DFT results

When InGaB<sub>4</sub>As<sub>6</sub> [Cm] (-2% axial strain in the [001] direction) is calculated with PET-OMat-S (machine-learned potential), the total energy per atom referenced to zero strain is 3.805 meV atom⁻¹ and the σ<sub>uniaxial</sub> (tensile > 0) is -3.486 GPa.